DFT results

When HoCu2In in Fm-3m is calculated with PBEsol, quasi-harmonic to first order, the mean linear thermal expansion at 300 K by PBEsol is 16.0 10⁻⁶/K, the mean linear thermal expansion from 300 to 1000 K by PBEsol is 16.4 10⁻⁶/K, the mean Grüneisen parameter at 300 K by PBEsol is 2.02 and the thermal pressure coefficient at 300 K by PBEsol is 4.75 MPa/K. We ran PBEsol, quasi-harmonic to first order on CaTaN2 in R-3m and found that its mean linear thermal expansion at 300 K by PBEsol is 8.7 10⁻⁶/K, its mean linear thermal expansion from 300 to 1000 K by PBEsol is 10.1 10⁻⁶/K and its mean Grüneisen parameter at 300 K by PBEsol is 1.94.